{"formula": "Si: silicon with 1 C, 1 O, 1 Si and 1 H added, structure 3dd2df", "xc": "PBEsol", "energy change from the start [eV]": -3.38}